First-principles data

The etch step *Ni + *F → NiF(g) (the Ni is an adatom, and takes F from the terrace) on Ni(111) at a terrace loading of 1.2 F/nm² (periodic surface cell, 0.83 nm² in area) was studied in r2SCAN+rVV10, where its Bader charge of the reacting F atom at the transition state equals -0.73 e.

Within r2SCAN+rVV10, the ligand transfer F* + SiF2Cl2 → Cl* + SiF3Cl, which hands Cl to a top Si atom (originally bonded to 3 O and 1 F) on α-cristobalite SiO2(101) with an F coverage of 4.9 nm⁻² (periodic surface cell, 1.63 nm² in area) is found to have a Bader charge of the reacting F atom at the transition state of -0.90 e and a Bader charge of the reacting Cl atom at the transition state of -0.72 e.